DFT results

compound & space group & functional & result \\
\hline
YMgNi4 & F-43m & r2SCAN & largest site-resolved magnetic moment 0.16 μB; magnetization 0.07 T; modulus of the electron spin polarization P(EF) 27 % \\
LiMg2FeO4 & I4/mmm, tetragonal & r²SCAN+U & largest site-resolved magnetic moment 3.93 μB; magnetization 0.00 T; energy change from FM to the most stable non-FM ordering -188 meV per magnetic atom \\
Zr2NiAl3 & R-3m & r2SCAN & largest site-resolved magnetic moment 0.43 μB; magnetization 0.00 T; modulus of the electron spin polarization P(EF) 0.0 %; energy change from FM to the most stable non-FM ordering -10 meV per magnetic atom \\
RuV(BO3)2 & R-3 & r²SCAN+U & largest site-resolved magnetic moment 1.58 μB; magnetization 0.13 T; energy change from FM to the most stable non-FM ordering -16 meV per magnetic atom \\